Simulation summary

Calculations on the reaction H* + H* → H2(g) (recombinative desorption) at an atom of a step's edge and the lower terrace's nearest (C-H and Si-H) on H-covered 4H-SiC(0001) with bilayer steps (2.62 nm² cell) with transition-state theory on rev-vdW-DF2//r²SCAN+rVV10 (remark: r2SCAN+rVV10 missed its lab check on barriers) yield a log10 of the rate constant of crossing the barrier in s⁻¹ (1100 °C) of 1.6, a log10 of the rate constant of crossing the barrier in s⁻¹ (1350 °C) of 3.7 and a log10 of the rate constant of crossing the barrier in s⁻¹ (1600 °C) of 5.2.
With ωB97X-D3(BJ), we obtain for the pre-reaction complex of the gas-phase ligand exchange MoF6 + Al(CH3)2Cl → MoClF5 + Al(CH3)2F (S = 0) a Mo-F distance (bond that the reaction breaks) of 1.88 Å, a Mo-F Mayer bond order (bond that the reaction breaks) of 0.68, a Al-Cl distance (bond that the reaction breaks) of 2.14 Å, a Al-Cl Mayer bond order (bond that the reaction breaks) of 1.06, a Mo-Cl distance (bond that the reaction forms) of 3.99 Å and a Mo-Cl Mayer bond order (bond that the reaction forms) of 0.03.